{"formula": "Cd4SeS3", "sg": "Pmn21", "case": "Ag_i", "xc": "r2SCAN+rVV10", "partial atomic volume of a single added Ag atom [Å³]": 17.2, "change in total magnetic moment of the cell on adding one Ag atom [Bohr magnetons]": 0.00}
{"formula": "Mn2Ga3", "sg": "P4/mmm", "xc": "r²SCAN", "E_f [eV/atom]": -0.19}
{"formula": "HoFeSi3", "sg": "Cmmm", "xc": "r²SCAN", "E_f [eV/atom]": -0.46}
{"formula": "Na3Ca2BiO6", "sg": "Fddd", "case": "(010) surface", "xc": "r²SCAN", "surface energy γ [J/m2]": 0.76}
{"formula": "BiCd2SbO6", "sg": "R3", "xc": "r2SCANh", "average volume per atom [Å^3/atom]": 13.7}
{"formula": "Ag2CdS2", "sg": "P21/c", "xc": "r2SCAN+rVV10", "average volume per atom [Å^3/atom]": 20.2}
{"formula": "AgZn7Ni8O16", "sg": "R-3m", "xc": "r2SCAN+U", "E_f [eV/atom]": -1.30}
{"formula": "MnAsSe3", "sg": "C2/m", "xc": "r2SCAN+rVV10", "E_f [eV/atom]": -0.39}
{"formula": "Fe2Co3", "sg": "I4/mmm", "case": "(0 0 1) surface", "xc": "r²SCAN", "surface energy γ [J/m2]": 2.82}
{"formula": "RbClF", "sg": "I4/mmm", "case": "(1 1 0) surface", "xc": "r2SCAN+rVV10", "EA (semi-local DFT) [eV]": 3.12, "ionisation energy I at the semilocal level [eV]": 6.48}
{"formula": "Y3MnCo8", "sg": "R-3m", "case": "(0001) surface, slab: large", "xc": "r²SCAN", "r²SCAN adsorption energy of H [eV]": -0.61, "r²SCAN adsorption energy of N [eV]": -1.98, "E_ads(H) − E_ads(N) (r2SCAN) [eV]": 1.37}
{"formula": "La9Co2Sn3", "sg": "P-3m1", "xc": "r²SCAN", "net magnetic moment μ [μB per atom]": 0.00}
{"formula": "MnFeGaO4", "sg": "Imma", "xc": "r2SCAN+U", "average volume per atom [Å^3/atom]": 10.9}
{"formula": "Y4ZrN5", "sg": "Immm", "xc": "r²SCAN", "remark": "metallic, and in good metals electrons carry most of the heat", "Debye-averaged speed of sound [km/s]": 5.27, "fastest elastic wave speed in any crystal direction [km/s]": 7.86, "min. single-crystal sound speed (all directions) [km/s]": 4.71, "polycrystalline acoustic impedance [MRayl]": 47.8, "amorphous limit of the lattice thermal conductivity at 300 K from the Cahill model [W/m·K]": 1.29}
{"formula": "Sr32ScV7N32", "sg": "P1", "xc": "r²SCAN", "maximum local magnetic moment [Bohr magnetons]": 0.03, "magnetisation μ_0M [T]": 0.02}
{"formula": "Cu2HgIn2S5", "sg": "C2221", "xc": "r2SCAN+rVV10", "bulk modulus B_0 [GPa]": 73}